{"compound": "rhombohedral SrSnO₃", "space_group": "R3̄", "method": "HSE06", "calculated bandgap [eV]": 4.6, "observed": "SrSnO3 (Pnma): band gap = 4.0 eV (approximate value)"}